Computed values

Crystal	Space group	System	Functional	Remark	Result
4H-SiC	-	O at an interstitial site, polytype 4H, defect charge -2, defect conc. 1E20/cm3, excl. free-carrier scattering	r²SCAN + T-matrix and Boltzmann transport	this method missed its lab check on dopants that give free carriers; the defect's scattering is probably a little low	in-plane (⊥ c) lattice thermal conductivity at room temperature 280 W m-1 K-1; lattice thermal conductivity along the c axis at room temperature 242 W m-1 K-1
C	Fd-3m	Hf on C's site, neutral, 1e20 defects/cm³	HSE06 (partly with r²SCAN force constants) + T-matrix and Boltzmann transport	the same calculation in r2SCAN missed its lab check; from a small supercell, whose images affect the defect strongly	κL (300 K, boundary MFP 20 nm) 60.0 W m-1 K-1; κL (300 K, boundary MFP 100 nm) 150 W m-1 K-1; κL (300 K, boundary MFP 1000 nm) 252 W m-1 K-1
zincblende GeSi	-	Be substituting for Ge, ordered approximant, net defect charge -2 e, e-ph scattering omitted	HSE06 (partly with r²SCAN force constants) + T-matrix and Boltzmann transport	the same calculation in r2SCAN missed its lab check on dopants that give free carriers; from a small supercell, whose images affect the defect strongly; the real, disordered material conducts heat much less well	phonon thermal conductivity at room temperature and a defect density of 1 × 10¹⁷ cm⁻³ 133 W m-1 K-1; κL at room temperature with 1 × 10¹⁸ defects/cm³ 132 W m-1 K-1; lattice thermal conductivity κl (300 K, 1e19 defects/cm³) 123 W m-1 K-1; lattice contribution to the thermal conductivity at room temperature with 1 × 10²⁰ defects per cm³ 82.0 W m-1 K-1; κ_lat(300 K) at a defect concentration of 1×10²¹ cm⁻³ 30.7 W m-1 K-1
zincblende BP	-	Mg at an interstitial site, q = +2, without phonon-carrier scattering	HSE06 (partly with r²SCAN force constants) + T-matrix and Boltzmann transport	the same calculation in r2SCAN missed its lab check on dopants that give free carriers; from a small supercell, whose images affect the defect strongly	phonon thermal conductivity at room temperature and a defect density of 1 × 10¹⁷ cm⁻³ 535 W m-1 K-1; κL at room temperature with 1 × 10¹⁸ defects/cm³ 526 W m-1 K-1; lattice thermal conductivity κl (300 K, 1e19 defects/cm³) 457 W m-1 K-1; lattice contribution to the thermal conductivity at room temperature with 1 × 10²⁰ defects per cm³ 262 W m-1 K-1; κ_lat(300 K) at a defect concentration of 1×10²¹ cm⁻³ 105 W m-1 K-1
α-Al2O3	R-3c	Ni on Al's site, charge +1, no free-carrier scattering, averaged over directions	r²SCAN + T-matrix and Boltzmann transport	this method missed its lab check on dopants that give free carriers; the defect's scattering is probably a little low	phonon thermal conductivity at room temperature and a defect density of 1 × 10¹⁷ cm⁻³ 39.5 W m-1 K-1; κL at room temperature with 1 × 10¹⁸ defects/cm³ 39.5 W m-1 K-1; lattice thermal conductivity κl (300 K, 1e19 defects/cm³) 39.1 W m-1 K-1; lattice contribution to the thermal conductivity at room temperature with 1 × 10²⁰ defects per cm³ 36.0 W m-1 K-1; κ_lat(300 K) at a defect concentration of 1×10²¹ cm⁻³ 24.3 W m-1 K-1
diamond cubic Si	Fd-3m	As on Si's site, charge +1, no free-carrier scattering, 1e20 defects/cm³	HSE06 (partly with r²SCAN force constants) + T-matrix and Boltzmann transport	the same calculation in r2SCAN missed its lab check on dopants that give free carriers	κL (300 K, boundary MFP 20 nm) 14.7 W m-1 K-1; κL (300 K, boundary MFP 100 nm) 30.7 W m-1 K-1; κL (300 K, boundary MFP 1000 nm) 53.0 W m-1 K-1
beta-Si3N4	P63/m	As substituting for N, As_N at Wyckoff position 6h, q = 0, relaxed off-center, orientational average	r²SCAN + T-matrix and Boltzmann transport	this method missed its lab check; may not be converged in the phonon mesh; this method makes the pure crystal's conductivity far too high	phonon thermal conductivity at room temperature and a defect density of 1 × 10¹⁷ cm⁻³ 204 W m-1 K-1; κL at room temperature with 1 × 10¹⁸ defects/cm³ 197 W m-1 K-1; lattice thermal conductivity κl (300 K, 1e19 defects/cm³) 156 W m-1 K-1; lattice contribution to the thermal conductivity at room temperature with 1 × 10²⁰ defects per cm³ 73.6 W m-1 K-1
rhombohedral GaInZnO4	R3m	P substituting for O, direction-averaged, ordered crystal model, O site in a 3 Ga/1 Zn coordination shell, defect charge q = -1, N_def = 1×10^20 cm^-3, phonon-electron scattering omitted	PBEsol (partly with r²SCAN force constants) + T-matrix and Boltzmann transport	the same calculation in r2SCAN missed its lab check on dopants that give free carriers; the real, disordered material conducts heat much less well	LTC at room temperature with the defect modelled solely by its mass difference ΔM 23.1 W m-1 K-1
wurtzite GaN	P63mc	Ir on Ga's site, charge +2, no free-carrier scattering, 1e20 defects/cm³, averaged over directions	PBEsol (partly with r²SCAN force constants) + T-matrix and Boltzmann transport	the same calculation in r2SCAN missed its lab check on dopants that give free carriers; the defect's scattering is probably a little low; from a small supercell, whose images affect the defect strongly	κL (300 K, boundary MFP 20 nm) 14.7 W m-1 K-1; κL (300 K, boundary MFP 100 nm) 28.6 W m-1 K-1; κL (300 K, boundary MFP 1000 nm) 45.9 W m-1 K-1
cubic BN	F-43m	H substituting for N, q = -2, H relaxed off-site to a vacancy–interstitial-like geometry, no electron–phonon scattering, defect density 1e20 cm⁻³	r²SCAN + T-matrix and Boltzmann transport	this method missed its lab check on dopants that give free carriers; the defect's scattering is probably a little low	κL (300 K, boundary MFP 20 nm) 53.0 W m-1 K-1; κL (300 K, boundary MFP 100 nm) 121 W m-1 K-1; κL (300 K, boundary MFP 1000 nm) 218 W m-1 K-1
InAs	-	Ga substituting for In, neutral, defect concentration 1 × 10²⁰ cm⁻³	r²SCAN + T-matrix and Boltzmann transport	this method missed its lab check; the host's gap nearly or wholly closes in this functional	LTC at room temperature with the defect modelled solely by its mass difference ΔM 21.9 W m-1 K-1; lattice thermal conductivity κL at room temperature including only the force-constant perturbation of the defect 21.7 W m-1 K-1
AlN	-	Zn substituting for Al, q = -1, without phonon-carrier scattering, orientational average	r²SCAN + T-matrix and Boltzmann transport	this method missed its lab check on dopants that give free carriers; the defect's scattering is probably a little low	phonon thermal conductivity at room temperature and a defect density of 1 × 10¹⁷ cm⁻³ 344 W m-1 K-1; κL at room temperature with 1 × 10¹⁸ defects/cm³ 336 W m-1 K-1; lattice thermal conductivity κl (300 K, 1e19 defects/cm³) 288 W m-1 K-1; lattice contribution to the thermal conductivity at room temperature with 1 × 10²⁰ defects per cm³ 166 W m-1 K-1; κ_lat(300 K) at a defect concentration of 1×10²¹ cm⁻³ 62.5 W m-1 K-1
AlAs	-	O substituting for As, charge state +1, off-center O, free-carrier scattering neglected, defect concentration 1×10²⁰ cm⁻³	r²SCAN + T-matrix and Boltzmann transport	this method missed its lab check on dopants that give free carriers; the defect's scattering is probably a little low	κL (300 K, boundary MFP 20 nm) 6.29 W m-1 K-1; κL (300 K, boundary MFP 100 nm) 12.2 W m-1 K-1; κL (300 K, boundary MFP 1000 nm) 21.3 W m-1 K-1
beta-Ga2O3	C2/m	C on O's site, threefold (two tetrahedral Ga neighbors) O site, charge +4, C relaxed off the site, like an interstitial beside a vacancy, no free-carrier scattering, 1e20 defects/cm³, averaged over directions	PBEsol (partly with r²SCAN force constants) + T-matrix and Boltzmann transport	the same calculation in r2SCAN missed its lab check on dopants that give free carriers; rough, as an atom is too loosely held to be harmonic	LTC at room temperature with the defect modelled solely by its mass difference ΔM 16.9 W m-1 K-1
wurtzite BeO	P63mc	P substituting for O, zero charge, 1 unpaired e⁻, directional avg.	r²SCAN + T-matrix and Boltzmann transport	this method missed its lab check; leaves out scattering by the defect's spin or reorientation; the change in the bonds probably reaches beyond the atoms calculated	phonon thermal conductivity at room temperature and a defect density of 1 × 10¹⁷ cm⁻³ 353 W m-1 K-1; κL at room temperature with 1 × 10¹⁸ defects/cm³ 345 W m-1 K-1; lattice thermal conductivity κl (300 K, 1e19 defects/cm³) 286 W m-1 K-1; lattice contribution to the thermal conductivity at room temperature with 1 × 10²⁰ defects per cm³ 128 W m-1 K-1; κ_lat(300 K) at a defect concentration of 1×10²¹ cm⁻³ 31.9 W m-1 K-1
InP	-	C substituting for P, defect charge -1, concentration 1e20 cm⁻³, carrier-phonon scattering not included	r²SCAN + T-matrix and Boltzmann transport	this method missed its lab check on dopants that give free carriers; the defect's scattering is probably a little low	lattice thermal conductivity κL at room temperature including only the force-constant perturbation of the defect 40.8 W m-1 K-1
cubic BAs	-	C substituting for B, 1 × 10²⁰ cm⁻³ neutral defects, each with 1 unpaired spin	HSE06 (partly with r²SCAN force constants) + T-matrix and Boltzmann transport	the same calculation in r2SCAN missed its lab check; leaves out scattering by the defect's spin or reorientation; rough, as its electronic state depends on the k-points; the force constants are rough	κL (300 K, boundary MFP 20 nm) 21.6 W m-1 K-1; κL (300 K, boundary MFP 100 nm) 68.0 W m-1 K-1; κL (300 K, boundary MFP 1000 nm) 160 W m-1 K-1